DFT results

Calculations on the reaction Si2H6(g) → SiH3* + SiH3* (dissociative adsorption) at two atoms of one trimer (bare As and bare As) on bare GaAs(111)B surface in its (2×2) phase (1.66 nm² supercell) with r2SCAN+rVV10 yield a distance between Si and As at the transition state, the shorter of two bonds the reaction forms of 2.41 Å, a distance between Si and As at the transition state, the longer of two bonds the reaction forms of 2.82 Å, a R(Si-Si) in the transition-state geometry, bond broken of 2.95 Å and a lower limit of the transition-state imaginary frequency of 134 1/cm.